Calculated properties

crystal & space group & system & theory & N(E) within ~0.2 eV of E$_{F}$ [states/eV per atom] \\
\hline
(110)-oriented cubic MgZrPdZn surface & F$\bar{4}$3m & thickness t = 13.7 Å & hybrid DFT (HSE06) & 0.426 \\